Computed values

According to rev-vdW-DF2//r2SCAN+rVV10, the reaction O-H* + O-VCl3* → (O)2VCl2* + HCl (later ligand exchange; following O-H* + VCl4 → O-VCl3* + HCl; the grafted V is bonded to one O and one OH of the surface) on non-crystalline SiO2 with 4.1 surface OH per nm² (1.45 nm² cell) (remark: r2SCAN+rVV10 missed its lab check on barriers; one patch of a glass that a learned potential made) has an activation barrier of 0.80 eV and a reverse barrier (from the adsorbed products) of 0.48 eV.